Simulation summary

Formula & Case & Functional & Remark & Result \\
\hline
Al0.3125Ga0.6875As/In0.125Al0.875As on GaAs(001) & - & HSE06 + spin-orbit coupling & - & electron barrier from the first layer into the second -0.110 eV; hole barrier from the first layer into the second 0.261 eV; calculated first layer's gap 1.718 eV; calculated second layer's gap 1.869 eV \\
Fm-3m YSb(100) on I4/mmm Pt2Si(100) & - & r2SCAN+rVV10 & - & work of separation 1.93 J/m²; shortest distance across 2.71 Å; contact potential -1.24 eV \\
I4/mmm Hf3Te2(001) on Pm-3m Ni3Ge(100) & - & r2SCAN+rVV10 & - & work of separation 2.23 J/m²; shortest distance across 2.53 Å; contact potential -1.06 eV \\
Cr(110) on top of Nb$_{2}$O$_{5}$(110) & - & r2SCAN+rVV10 & this method failed a lab check: a work of adhesion's change between two substrates & work of separation 2.20 J/m²; work of adhesion (at most twice the metal's surface energy) 2.20 J/m²; contact angle 107 degrees \\
PdCoO$_{2}$(0001)/Al$_{4}$CO$_{4}$(110) & - & r2SCAN+rVV10 & - & shortest distance across 1.80 Å; interface dipole 2.26 eV \\
Pt$_{3}$Ta–a-HfO$_{2}$ interface & - & r2SCAN with HSE06 band edges & a learned potential made the glass; doubtful & hole barrier 3.336 eV \\
Pt$_{2}$Te$_{3}$(0001)/Bi$_{4}$Si$_{3}$O$_{12}$(110) & - & r2SCAN+rVV10 & this method failed a lab check: work of separation & work of separation 0.24 J/m² \\
PdSi(111)/Th$_{3}$Sb$_{4}$(110) & - & r2SCAN+rVV10 & this method failed a lab check: work of separation & work of separation 1.90 J/m² \\
Al$_{x}$Ga$_{1-x}$N (x = 0.625)/Al$_{x}$Ga$_{1-x}$N (x = 0.25) heterojunction, (0001) orientation, at the in-plane lattice constant of In$_{0.125}$Al$_{0.875}$N & - & HSE06 + spin-orbit coupling & this method failed a lab check: barrier for holes & hole barrier from the first layer into the second -0.217 eV \\
crystalline NbAlC2 on amorphous HfO2 with 7 O/nm² between them & - & r2SCAN with HSE06 band edges & a learned potential made the glass; doubtful & hole barrier 3.823 eV \\
P-6m2 TaN(10-10) on R-3 In6WO12(11-20) & - & r2SCAN+rVV10 & this method failed a lab check: work of separation & work of separation 1.11 J/m² \\
Cu$_{3}$Sn(001)/P(010) & - & r2SCAN+rVV10 & this method failed a lab check: work of separation & work of separation 0.48 J/m² \\
WN/InAs(110) Schottky junction & - & r2SCAN with HSE06 band edges & this method failed its lab check & electron barrier -0.62 eV; hole barrier 0.87 eV \\
ZrSiO$_{4}$(110)/BaAgP(10$\bar{1}$0) & - & r2SCAN+rVV10 & - & work of separation 0.42 J/m²; shortest distance across 2.29 Å; interface dipole 0.47 eV \\
Hf$_{2}$S(10$\bar{1}$0) on SrGd$_{2}$O$_{4}$(100) & - & r2SCAN+rVV10 with HSE06 band edges & this method failed a lab check: a barrier's change between two metals on one substrate; 4f levels left out & electron barrier 1.38 eV; hole barrier 3.71 eV \\
Pnma SrZrO3(010) on Fm-3m Ag(100) & - & r2SCAN+rVV10 & it rests on a soft mode; an idealized interface; this method failed its lab check & inverse interface capacitance with relaxed ions 0.1 m²/F; added equivalent oxide thickness with relaxed ions 0.0 Å \\
a-Hf$_{0.7}$Zr$_{0.3}$O$_{1.45}$N$_{0.36}$/GaN insulator-semiconductor interface & - & r2SCAN with hybrid band edges & a learned potential made the glass; this method failed a lab check: barrier for electrons & electron barrier 1.01 eV \\
Ti$_{3}$Se$_{4}$(10$\bar{1}$0) on cubic CdSe(110) & - & r2SCAN+rVV10 with HSE06 band edges & this method failed a lab check: a barrier's change between two metals on one substrate & electron barrier -0.21 eV; hole barrier 1.60 eV \\
largely disordered Ca$_{3}$Zr–a-HfSiO$_{4}$ interface, with 4.5 interfacial O atoms per nm² & - & r²SCAN & a learned potential made the glass; this method failed its lab check & effective work function 3.606 eV \\
P-62m Pd2Ge(10-11) on P42/mnm MnF2(110) & - & r2SCAN+rVV10 & this method failed a lab check: work of separation & work of separation 0.67 J/m² \\
Fm-3m NbN(100) on F-43m SiGe(110) & - & r2SCAN+rVV10 with HSE06 band edges & this method failed a lab check: a barrier's change between two metals on one substrate & electron barrier 1.07 eV; hole barrier -0.06 eV \\
Th(110) on Sr$_{3}$GeO(100) & - & r2SCAN+rVV10 with HSE06 band edges & this method failed a lab check: a barrier's change between two metals on one substrate & electron barrier 0.63 eV; hole barrier 0.03 eV \\
MgO$_{2}$H$_{2}$(0001)/MnSe(100) & - & r2SCAN+rVV10 with HSE06 band edges & - & valence offset (film less substrate) -0.97 eV; conduction offset (film less substrate) 3.37 eV \\
Fm-3m HfO2(110), distorted by relaxation, on Fm-3m Ag(110) & - & r2SCAN+rVV10 & this method missed its lab check & static permittivity of the film's bulk crystal along the normal 31.9; electronic permittivity of the film's bulk crystal along the normal 4.93 \\
Fe$_{5}$Si$_{3}$/Si(100) Schottky junction & - & r2SCAN with HSE06 band edges & - & electron barrier 0.55 eV; hole barrier 0.57 eV \\
crystalline HfNb–a-ZrO$_{2}$ interface, with 7 interfacial O atoms per nm² & - & r²SCAN & a learned potential made the glass & work function of the parted electrode 3.913 eV; unrelaxed work of separation 3.256 J/m² \\
LaAl$_{x}$Sc$_{1-x}$O$_{3}$ (x = 0.25)/Sr$_{x}$Pb$_{1-x}$HfO$_{3}$ (x = 0.5) heterojunction, (001) orientation, at the in-plane lattice constant of Sr$_{0.5}$Pb$_{0.5}$HfO$_{3}$ & - & a dielectric-dependent hybrid + spin-orbit coupling & this method failed a lab check: barrier for electrons & electron barrier from the first layer into the second -1.194 eV \\
Pt solute in Ru & - & r²SCAN & - & slope of the stacking-fault energy -18.966 mJ/m² per at.%; stacking-fault energy of the pure metal 702.062 mJ/m²; volume added per dissolved atom 1.634 Å³ \\
Fe in place of Ga or In at the interface of In0.5Ga0.5As on InP(001) & 1.43×10¹⁴ per cm² & HSE & - & segregation energy (from the interior of InP) -0.03 eV; segregation energy (from the interior of In0.5Ga0.5As) -0.07 eV; partition energy (inside In0.5Ga0.5As less inside InP) 0.03 eV; shift of the band offsets (In0.5Ga0.5As less InP) -0.01 eV \\
InN(0001)A/hexagonal CdS(10$\bar{1}$0) & - & r2SCAN+rVV10 & - & work of separation 1.21 J/m²; shortest distance across 2.19 Å \\
ZrSi(010)/InGaP$_{2}$(001) [zincblende (100)] & - & r2SCAN+rVV10 & - & shortest distance across 2.28 Å; interface dipole 0.19 eV \\
As$_{2}$Se$_{3}$(010)/GaSb(110) & - & r2SCAN+rVV10 & - & work of separation 0.36 J/m²; shortest distance across 2.59 Å; interface dipole 0.00 eV \\